compound & symmetry & system & theory & remark & E_f [eV] \\
\hline
tetragonal CsRu₂As₂ & I4/mmm, tetragonal & neutral interstitial oxygen (Oᵢ), 25-atom supercell, elemental reference states & r²SCAN+rVV10 & - & -2.2 \\
Ni6In2C & Fm-3m & neutral C interstitial, 36-atom cell, from the pure elements & r²SCAN+rVV10 & - & 0.9 \\
rhombohedral K₃InCl₆ & R-3, rhombohedral & neutral chlorine vacancy (V_{Cl}), 30-atom supercell, elemental reference states & DFT-HSE06 & doubtful: it includes the strain energy of another functional's geometry & 2.9 \\
Ti2NbIn & P4/mmm & neutral In-on-Nb antisite, 32-atom cell, from the pure elements & DFT-r2SCAN & - & -0.3 \\
tetragonal CaLa₂In₉ & P4/mmm, tetragonal & neutral indium vacancy (V_{In}) (site 1 of 4), 24-atom supercell, elemental reference states & DFT-r2SCAN & - & 0.9 \\
Sr3MgY3S8 & R-3m & neutral Y vacancy, 30-atom cell, from the pure elements & DFT-r2SCAN & - & 5.6 \\
monoclinic CsAuTeSe₂ & C2/c, monoclinic & neutral tellurium vacancy (V_{Te}), 30-atom supercell, elemental reference states & r²SCAN+rVV10+SOC & doubtful: it includes the strain energy of another functional's geometry & 0.7 \\
tetragonal Ca₂HfPt₄Ga₃ & P-4m2, tetragonal & neutral interstitial carbon (Cᵢ), 30-atom supercell, elemental reference states & PET-OMat-S (machine-learned potential) & - & 1.4 \\
rhombohedral Ti₃Rh₄Au & R-3m, rhombohedral & neutral rhodium vacancy (V_{Rh}) (14-fold site), 32-atom supercell, elemental reference states & PET-OMAD-S (machine-learned potential) & - & 2.2 \\
orthorhombic InAlPAs & Pmm2, orthorhombic & neutral arsenic-on-indium antisite defect (As_{In}) (next to 2 As and 2 P), 32-atom supercell, elemental reference states & DFT (LDA) & doubtful: it includes the strain energy of another functional's geometry & 1.8 \\
monoclinic Pt₃SSe₃Te₂ & Cm, monoclinic & neutral tellurium-on-selenium antisite defect (Te_{Se}) (site 1 of 3), 27-atom supercell, elemental reference states & r²SCAN+D3(BJ)-ATM & doubtful: it includes the strain energy of another functional's geometry & 0.3 \\
hexagonal MoPt₃Ni₃ & P6₃/m, hexagonal & neutral molybdenum vacancy (V_{Mo}), 28-atom supercell, elemental reference states & DFT-r2SCAN & - & 2.2 \\